r²SCAN run on Ti3TaC4 (Pm-3m) finished: density ρ = 7.43 g/cm3, energy relative to competing phases = 0 meV/atom, E_coh = 7.52 eV per atom, density of states at the Fermi level = 0.21 per eV per atom
r²SCAN run on Sc2Hf3N5 (I4/mmm) finished: density ρ = 10.06 g/cm3, energy relative to competing phases = 22 meV/atom, E_coh = 7.16 eV per atom, density of states at the Fermi level = 0.23 per eV per atom